Computed values

- CCHCO(ads) → CHC(ads) + CO(ads) on Ni(111): rev-vdW-DF2 (remark: this method missed its lab check) activation barrier from the adsorbed reactant 0.47 eV